Simulation summary

## RbGeBr3 (space group Pna21)
DD-r2SCANH with spin-orbit coupling results
computed band gap: 3.3 eV
experiment: RbGeBr3 (perovskite): band gap 2.74 eV

## Zn3RuS8 (space group R-3)
DFT (r2SCAN) results
D_calc: 4.55 g/cm^3
cohesion energy: 3.38 eV per atom

## ZnMoO2Br4 (space group C2)
r2SCAN+D4 results
atomic volume: 25 Å3/atom

## CaPdSb (space group Pnma)
DFT (r2SCAN) results
solar absorptance αs (flat surface): 55 %
T_vis (daylight, 200 nm thick film): 0.0 %

## niobium oxide dibromide (space group C2), gap: HSE06, wavelength: 473, thickness: 500
r2SCAN+D4 with independent particles and HSE06's gap, where absorption reaches 1 per μm results
remark: by direct transitions alone, 0.31 eV above the indirect gap
optical absorption edge taken at α = 1 μm⁻¹: 2.12 eV

## PbMnTeI2 (space group P3m1)
r2SCAN+rVV10 results
remark: or more
heaviest principal electron mass: 50 m0

## Ni2MnO4 (space group Cmmm)
DFT (r2SCAN) results
computed band gap: 1.7 eV

## MgNiSb (space group Pnma)
r2SCAN, from the optical spectrum results
Drude plasma frequency: 3.98 eV